Relaxed structures from a DFT study of interstitial H at the C core of the 30° Shockley partial in SiC (F-43m)

They can include metastable forms and reference structures, such as a clean host or a free molecule. Learned potentials proposed many of the starting structures, and made any amorphous part.

The defect in the dipole's cell (C288HSi288, charge +1), relaxed in r2SCAN:
577
Lattice="16.4965 -15.1155 0.7512 15.6266 15.1155 -0.6638 0 0 12.3218" pbc="T T T"
C 9.608 7.23 -0.274
Si 20.338 5.351 -0.165
C 20.322 7.228 -0.171
Si 11.405 7.852 -0.191
Si 22.091 7.867 -0.227
C 11.423 9.749 -0.172
C 16.854 2.197 -0.053
Si 13.267 2.823 -0.092
Si 18.614 2.833 -0.077
C 13.221 4.711 -0.143
C 18.572 4.715 -0.122
Si 15.002 5.337 -0.122
C 14.986 7.225 -0.133
Si 16.767 7.852 -0.128
C 16.773 9.739 -0.104
Si 13.22 10.369 -0.11
Si 18.553 10.364 -0.122
C 18.584 12.252 -0.07
Si 11.614 0.303 0.032
Si 16.935 0.312 0.034
C 13.267 12.263 -0.041
Si 15.069 12.897 -0.019
C 9.871 -0.344 0.097
Si 9.955 -2.23 0.219
Si 20.636 -2.192 0.184
C 22.52 -5.334 0.319
C 24.322 -2.76 0.337
Si 8.234 -4.773 0.363
Si 24.314 -4.689 0.388
C 8.223 -2.918 0.358
C 6.457 -5.383 0.454
Si 4.734 -2.234 0.552
Si 26.152 -2.191 0.638
H 7.193 -0.446 0.691
C 4.815 -0.334 0.673
Si 3.09 0.312 0.742
C 31.681 -0.322 0.844
C 26.311 -0.291 0.924
Si 29.932 0.32 0.891
C 3.246 2.206 0.914
Si 5.064 2.817 0.98
Si 26.541 2.905 1.128
C 5.101 4.712 1.058
C 26.548 4.768 1.164
Si 6.906 5.316 1.188
Si 8.708 7.868 1.24
C 8.776 2.146 1.327
C 24.766 2.337 1.264
C 10.523 4.702 1.328
Si 22.993 5.392 1.287
C 22.984 7.257 1.295
Si 24.756 0.527 1.45
Si 10.561 2.81 1.385
Si 21.264 2.854 1.405
C 15.902 4.71 1.427
C 21.235 4.731 1.368
Si 12.313 5.333 1.381
Si 17.675 5.34 1.418
C 12.303 7.226 1.363
C 17.656 7.223 1.408
Si 14.092 7.851 1.404
Si 19.43 7.851 1.381
C 14.105 9.743 1.43
C 19.427 9.729 1.402
Si 15.893 10.369 1.446
C 23.132 -0.299 1.542
C 14.177 2.195 1.471
C 19.516 2.206 1.469
Si 15.948 2.825 1.474
C 15.935 12.26 1.507
Si 17.726 12.895 1.497
C 12.505 -0.324 1.603
C 17.849 -0.317 1.586
Si 8.997 0.282 1.648
Si 14.268 0.31 1.573
Si 19.601 0.323 1.559
C 14.403 -12.901 1.689
Si 16.19 -12.27 1.67
C 16.232 -10.381 1.73
Si 18.02 -9.754 1.743
C 14.447 -5.346 1.749
Si 16.221 -4.718 1.736
C 16.175 -2.833 1.686
Si 12.6 -2.208 1.696
Si 17.943 -2.203 1.685
Si 12.696 -9.731 1.775
C 12.692 -7.854 1.793
C 18.033 -7.863 1.765
Si 14.467 -7.229 1.762
Si 19.821 -7.239 1.801
C 19.814 -5.345 1.782
Si 10.883 -4.727 1.807
Si 21.599 -4.715 1.83
C 10.842 -2.846 1.766
C 21.565 -2.818 1.768
Si 23.346 -2.175 1.801
C 7.352 -0.484 1.786
C 23.416 -7.887 1.918
Si 9.133 -7.237 1.888
C 9.117 -5.364 1.897
Si 7.348 -2.315 1.936
C 25.219 -5.332 1.964
Si 5.571 -4.766 2.017
Si 27.025 -4.732 2.108
C 5.581 -2.898 2.06
C 27.061 -2.832 2.18
Si 28.883 -2.219 2.257
C 2.202 -0.325 2.273
Si 0.45 0.315 2.32
Si 5.753 0.295 2.258
C 29.019 -0.321 2.407
Si 27.299 0.34 2.486
C 5.967 2.174 2.531
C 27.382 2.23 2.639
Si 25.663 5.39 2.725
Si 7.805 2.749 2.788
Si 23.878 2.947 2.825
C 7.809 4.667 2.768
C 23.881 4.792 2.814
Si 9.604 5.319 2.841
C 9.607 7.228 2.808
C 22.159 2.23 2.947
C 13.219 4.708 2.938
Si 20.339 5.352 2.916
C 14.986 7.224 2.948
C 20.323 7.229 2.909
Si 11.402 7.853 2.89
Si 22.093 7.866 2.854
C 11.418 9.753 2.91
C 11.486 2.183 2.966
C 16.855 2.198 3.025
Si 13.266 2.82 2.991
Si 18.614 2.834 3.003
C 18.573 4.716 2.957
Si 15.001 5.336 2.959
Si 16.767 7.851 2.953
C 16.774 9.739 2.977
Si 13.216 10.37 2.971
Si 18.554 10.365 2.96
C 13.257 12.265 3.041
C 18.589 12.255 3.015
C 15.188 -0.32 3.12
C 20.495 -0.31 3.127
Si 11.607 0.3 3.142
Si 16.942 0.312 3.108
Si 22.217 0.349 3.061
Si 15.058 12.897 3.061
C 17.061 -12.904 3.199
Si 13.539 -12.259 3.248
Si 18.859 -12.276 3.214
C 13.509 -2.839 3.236
C 18.858 -2.831 3.25
Si 15.27 -2.205 3.211
C 9.847 -0.347 3.238
C 13.569 -10.374 3.3
C 18.906 -10.384 3.283
Si 20.703 -9.764 3.339
Si 15.35 -9.746 3.279
C 15.356 -7.86 3.299
Si 11.803 -7.232 3.343
Si 17.137 -7.234 3.3
C 11.784 -5.356 3.332
C 17.122 -5.346 3.286
Si 13.552 -4.722 3.288
Si 18.902 -4.72 3.304
Si 9.956 -2.226 3.32
Si 20.63 -2.197 3.269
C 10.031 -7.864 3.402
C 20.721 -7.866 3.355
Si 22.516 -7.244 3.431
C 22.52 -5.332 3.399
C 24.325 -2.758 3.417
C 6.458 -5.38 3.538
Si 8.227 -4.754 3.465
Si 24.315 -4.691 3.469
C 8.204 -2.864 3.486
Si 4.748 -2.242 3.643
Si 26.166 -2.201 3.716
C 4.875 -0.346 3.778
Si 3.113 0.308 3.834
C 31.652 -0.322 3.924
C 26.372 -0.311 4
Si 29.907 0.321 3.977
C 3.248 2.203 3.997
Si 24.751 0.527 4.099
Si 5.061 2.822 4.064
C 5.099 4.716 4.139
Si 26.544 2.908 4.213
C 26.549 4.768 4.244
C 24.777 2.332 4.34
Si 6.903 5.319 4.268
Si 8.707 7.869 4.321
C 8.748 2.122 4.413
C 10.516 4.691 4.41
C 21.233 4.73 4.448
Si 22.99 5.39 4.374
C 12.3 7.222 4.443
C 22.985 7.251 4.374
C 14.186 2.195 4.549
C 19.511 2.205 4.549
Si 10.552 2.793 4.469
Si 21.258 2.853 4.492
C 15.904 4.711 4.507
Si 12.309 5.328 4.461
Si 17.676 5.34 4.498
C 17.657 7.222 4.488
Si 14.09 7.849 4.484
Si 19.43 7.849 4.462
C 14.103 9.74 4.508
C 19.427 9.727 4.485
Si 15.89 10.368 4.526
C 23.189 -0.278 4.623
Si 14.295 0.31 4.645
Si 19.586 0.322 4.647
Si 15.953 2.827 4.553
C 15.927 12.258 4.584
Si 17.713 12.895 4.574
C 12.553 -0.33 4.668
C 17.84 -0.318 4.667
C 14.393 -12.9 4.77
Si 16.183 -12.269 4.751
C 16.229 -10.379 4.81
Si 18.017 -9.751 4.823
C 18.032 -7.86 4.845
Si 14.467 -7.229 4.844
C 14.447 -5.347 4.83
Si 16.22 -4.719 4.818
C 10.869 -2.866 4.834
C 16.173 -2.834 4.767
C 21.572 -2.811 4.849
Si 12.619 -2.215 4.771
Si 17.94 -2.204 4.766
Si 8.936 0.255 4.815
Si 12.696 -9.732 4.857
C 12.692 -7.855 4.874
Si 19.82 -7.237 4.882
C 19.814 -5.342 4.863
Si 10.895 -4.744 4.88
Si 21.602 -4.71 4.912
Si 23.359 -2.16 4.887
C 23.415 -7.885 4.999
Si 9.14 -7.258 4.958
C 9.135 -5.401 4.958
C 25.217 -5.331 5.046
Si 5.573 -4.771 5.103
Si 7.34 -2.308 5.106
Si 27.021 -4.728 5.192
C 5.575 -2.904 5.156
C 27.053 -2.826 5.27
Si 28.873 -2.212 5.342
C 2.176 -0.324 5.337
Si 0.435 0.317 5.388
Si 5.708 0.289 5.391
C 28.987 -0.314 5.5
Si 27.244 0.351 5.598
C 5.951 2.177 5.612
C 7.338 -0.495 5.671
C 27.372 2.235 5.726
C 7.806 4.671 5.847
Si 25.659 5.384 5.81
Si 7.796 2.756 5.87
Si 23.881 2.914 5.906
C 23.881 4.775 5.889
Si 9.604 5.32 5.921
C 9.606 7.229 5.887
Si 22.092 7.857 5.933
C 11.503 2.183 6.04
C 22.155 2.225 6.023
C 13.224 4.711 6.017
C 18.573 4.714 6.039
Si 15.003 5.338 6.039
Si 20.338 5.349 5.997
C 14.986 7.224 6.028
C 20.322 7.225 5.99
Si 11.402 7.853 5.969
Si 16.766 7.851 6.033
C 11.42 9.751 5.988
Si 13.216 10.37 6.05
Si 18.547 10.362 6.039
Si 22.239 0.347 6.13
C 16.857 2.198 6.107
Si 13.275 2.825 6.067
Si 18.615 2.833 6.085
C 16.769 9.737 6.057
C 18.565 12.247 6.092
C 13.26 12.263 6.118
Si 15.059 12.897 6.14
C 15.189 -0.32 6.209
C 20.498 -0.305 6.192
Si 11.676 0.298 6.193
Si 16.942 0.312 6.194
C 17.055 -12.903 6.277
Si 13.53 -12.26 6.332
Si 18.853 -12.272 6.293
C 13.511 -2.839 6.322
C 18.856 -2.831 6.329
Si 15.272 -2.205 6.295
Si 20.628 -2.192 6.346
C 9.982 -0.369 6.26
C 13.566 -10.374 6.382
C 18.903 -10.382 6.362
Si 20.701 -9.765 6.421
Si 15.348 -9.747 6.361
C 15.355 -7.86 6.38
C 20.72 -7.867 6.437
Si 11.802 -7.235 6.427
Si 17.136 -7.233 6.382
C 11.785 -5.358 6.417
C 17.121 -5.346 6.367
Si 13.552 -4.722 6.371
Si 18.902 -4.719 6.385
Si 9.995 -2.258 6.381
C 10.029 -7.866 6.486
Si 22.514 -7.243 6.512
C 22.518 -5.333 6.481
Si 8.258 -4.825 6.523
C 8.28 -3.004 6.516
C 24.319 -2.762 6.499
C 6.466 -5.396 6.614
Si 24.313 -4.688 6.551
Si 4.704 -2.235 6.714
Si 26.146 -2.177 6.808
C 4.729 -0.34 6.836
Si 3.04 0.318 6.912
C 31.661 -0.321 7.001
C 26.295 -0.283 7.099
Si 29.916 0.322 7.052
C 3.232 2.211 7.078
Si 5.057 2.818 7.143
C 5.097 4.713 7.223
Si 26.523 2.901 7.298
C 26.545 4.766 7.33
Si 6.903 5.319 7.349
C 7.372 -0.509 7.428
C 24.75 2.348 7.419
Si 22.993 5.388 7.45
Si 8.707 7.87 7.401
C 8.788 2.144 7.47
Si 10.57 2.809 7.54
C 10.526 4.702 7.486
C 21.235 4.728 7.529
Si 12.314 5.334 7.54
C 12.303 7.227 7.523
C 22.986 7.25 7.455
Si 19.432 7.851 7.54
C 14.187 2.196 7.631
C 19.515 2.205 7.632
Si 15.954 2.827 7.635
Si 21.265 2.849 7.571
C 15.905 4.712 7.588
Si 17.677 5.341 7.579
C 17.658 7.224 7.568
Si 14.092 7.852 7.564
C 14.103 9.743 7.59
C 19.43 9.73 7.56
Si 15.889 10.369 7.606
C 23.088 -0.31 7.666
Si 9.012 0.265 7.707
Si 14.293 0.311 7.737
Si 19.596 0.321 7.722
Si 24.725 0.53 7.75
C 15.926 12.259 7.667
Si 17.711 12.894 7.656
C 14.394 -12.9 7.85
Si 16.181 -12.268 7.832
Si 17.942 -2.203 7.848
C 12.548 -0.327 7.763
C 17.846 -0.318 7.75
C 16.228 -10.38 7.891
Si 18.016 -9.752 7.905
Si 12.692 -9.734 7.94
C 18.03 -7.862 7.926
Si 14.466 -7.23 7.926
C 14.447 -5.347 7.913
C 19.81 -5.346 7.943
Si 16.221 -4.719 7.9
C 10.87 -2.862 7.926
C 16.175 -2.833 7.85
C 21.556 -2.823 7.929
Si 12.62 -2.212 7.858
C 12.691 -7.856 7.957
Si 19.818 -7.238 7.963
Si 10.895 -4.742 7.968
Si 21.596 -4.715 7.992
Si 7.366 -2.318 7.993
Si 23.332 -2.164 7.953
C 23.414 -7.885 8.079
Si 9.141 -7.259 8.05
C 9.137 -5.402 8.055
C 25.219 -5.33 8.125
Si 5.577 -4.766 8.169
C 5.59 -2.895 8.2
Si 27.024 -4.728 8.269
C 27.062 -2.831 8.342
Si 5.795 0.265 8.288
Si 28.882 -2.217 8.419
C 2.167 -0.326 8.435
Si 0.429 0.317 8.483
C 29.024 -0.321 8.571
Si 27.297 0.328 8.657
C 5.992 2.149 8.671
C 27.377 2.227 8.803
Si 7.822 2.751 8.932
C 7.814 4.668 8.922
Si 25.662 5.391 8.894
Si 23.888 2.952 8.99
C 23.878 4.801 8.978
Si 9.608 5.322 8.998
C 9.608 7.23 8.967
Si 11.404 7.854 9.05
Si 22.094 7.865 9.012
C 11.494 2.188 9.12
C 22.165 2.226 9.109
Si 13.271 2.823 9.148
C 13.223 4.711 9.097
C 18.575 4.715 9.119
Si 15.003 5.338 9.119
Si 20.341 5.351 9.077
C 14.987 7.225 9.108
C 20.324 7.229 9.069
Si 16.768 7.852 9.113
C 16.775 9.74 9.136
C 11.42 9.752 9.07
Si 13.216 10.371 9.132
Si 18.555 10.365 9.116
Si 22.221 0.335 9.215
C 16.857 2.198 9.189
Si 18.617 2.833 9.166
C 13.258 12.265 9.203
C 18.59 12.254 9.165
Si 15.059 12.897 9.224
C 9.859 -0.348 9.31
C 15.191 -0.319 9.293
C 20.49 -0.31 9.29
Si 11.616 0.303 9.266
Si 16.945 0.313 9.277
C 17.054 -12.902 9.36
Si 13.53 -12.261 9.411
Si 18.853 -12.272 9.375
C 18.903 -10.382 9.445
Si 15.348 -9.747 9.442
C 17.121 -5.346 9.449
C 13.511 -2.838 9.406
C 18.856 -2.832 9.413
Si 15.272 -2.204 9.378
Si 20.628 -2.196 9.43
C 13.567 -10.374 9.463
Si 20.702 -9.764 9.502
C 15.355 -7.86 9.462
C 20.721 -7.866 9.517
Si 11.803 -7.231 9.51
Si 17.136 -7.233 9.463
C 11.786 -5.355 9.502
Si 13.553 -4.72 9.454
Si 18.901 -4.72 9.466
Si 9.96 -2.23 9.45
C 10.032 -7.863 9.573
Si 22.516 -7.242 9.592
C 22.522 -5.33 9.56
Si 8.233 -4.764 9.59
Si 24.316 -4.682 9.628
C 8.214 -2.883 9.563
C 24.33 -2.749 9.574
C 6.46 -5.381 9.691
Si 4.75 -2.244 9.778
Si 26.177 -2.189 9.884
C 4.883 -0.349 9.859
Si 3.117 0.308 9.963
C 31.656 -0.322 10.092
Si 29.911 0.32 10.142
Si 24.775 0.529 10.126
C 3.256 2.201 10.149
C 26.418 -0.317 10.196
Si 5.076 2.807 10.21
C 5.105 4.706 10.294
Si 26.541 2.908 10.379
C 26.552 4.773 10.41
Si 6.908 5.315 10.426
C 24.784 2.343 10.507
Si 22.992 5.395 10.536
C 22.983 7.259 10.539
Si 8.708 7.87 10.481
C 8.774 2.153 10.554
Si 10.563 2.811 10.623
Si 21.265 2.852 10.649
C 10.524 4.703 10.568
C 21.235 4.731 10.61
Si 12.314 5.334 10.621
C 12.304 7.227 10.603
C 17.657 7.223 10.649
Si 19.43 7.85 10.621
Si 14.093 7.852 10.644
C 19.427 9.728 10.642
C 14.181 2.196 10.711
C 19.515 2.206 10.713
Si 15.95 2.826 10.715
C 15.904 4.711 10.668
Si 17.676 5.34 10.659
C 14.106 9.743 10.669
Si 15.894 10.37 10.686
C 15.937 12.261 10.744
Si 17.728 12.895 10.731
C 12.518 -0.324 10.83
C 17.844 -0.317 10.836
C 23.204 -0.272 10.777
Si 8.96 0.288 10.821
Si 14.276 0.31 10.81
Si 19.594 0.322 10.81
C 14.395 -12.901 10.931
Si 16.182 -12.269 10.913
C 16.174 -2.833 10.933
Si 12.604 -2.208 10.933
Si 17.941 -2.203 10.93
C 16.229 -10.379 10.972
Si 18.017 -9.751 10.985
Si 12.697 -9.729 11.02
C 12.693 -7.852 11.039
C 18.033 -7.86 11.007
Si 14.468 -7.228 11.007
Si 19.821 -7.236 11.043
C 14.447 -5.345 10.995
C 19.816 -5.341 11.023
Si 10.886 -4.729 11.043
Si 16.221 -4.718 10.981
C 10.847 -2.848 10.996
C 21.576 -2.81 11.008
Si 23.362 -2.147 11.038
Si 9.134 -7.24 11.123
C 9.12 -5.371 11.121
Si 21.604 -4.708 11.071
Si 7.341 -2.321 11.147
C 7.339 -0.49 11.111
C 23.417 -7.888 11.159
C 25.218 -5.33 11.205
Si 5.57 -4.769 11.256
C 5.577 -2.903 11.296
Si 27.024 -4.732 11.353
C 27.061 -2.835 11.433
Si 28.88 -2.213 11.506
C 2.208 -0.324 11.492
Si 0.455 0.315 11.549
Si 5.734 0.299 11.472
C 29.01 -0.316 11.672
Si 27.27 0.342 11.74
C 5.972 2.172 11.768
C 27.383 2.231 11.887
Si 7.813 2.752 12.024
C 7.812 4.668 12.007
Si 25.66 5.395 11.969
Si 23.894 2.916 12.051
C 23.884 4.779 12.055
Si 9.607 5.322 12.081
C 11.49 2.189 12.203
C 22.165 2.231 12.187
Si 22.262 0.357 12.275
C 17.064 -12.904 12.436
C 15.175 -0.319 12.371
C 20.52 -0.304 12.361
Si 13.535 -12.261 12.493
Si 18.863 -12.277 12.45
C 13.57 -10.374 12.543
C 18.908 -10.385 12.521
Si 15.35 -9.746 12.522
C 15.357 -7.86 12.542
Si 17.138 -7.233 12.543
C 17.124 -5.345 12.528
Si 13.547 -4.718 12.532
Si 18.905 -4.718 12.545
C 13.499 -2.834 12.483
C 18.862 -2.829 12.491
Si 15.264 -2.204 12.456
Si 20.706 -9.769 12.578
C 10.024 -7.85 12.65
C 20.723 -7.869 12.595
Si 11.799 -7.226 12.588
C 11.776 -5.347 12.579
Si 22.516 -7.245 12.672
